Simulation summary

Formula, System, Functional, Remark, Result
a-InGaZnO4 model prepared by cooling at 3 K/ps, "Zn atom (bonded to 5 O at 1.94 to 2.39 Å), sample 1, generated by quenching, no defect introduced", r²SCAN with semicore states, such values missed their lab check; a learned potential made the glass, quadrupole coupling C_Q of ⁶⁷Zn -20.3 MHz
amorphous In-Ga-Zn oxide (In:Ga:Zn = 1:1:4), "Zn atom (bonded to 4 O; 3.42 Å from the defect) at an O vacancy holding one H (charge +1; as H on metal; the missing O was bonded to 1 Ga and 2 Zn; nearest metals Ga at 1.7 Å, Zn at 1.9 Å, Zn at 2.9 Å, Ga at 3.4 Å and Zn at 3.4 Å)", r²SCAN, such values missed their lab check; a learned potential made the glass, quadrupole coupling C_Q of ⁶⁷Zn -18.1 MHz; field-gradient asymmetry η 0.68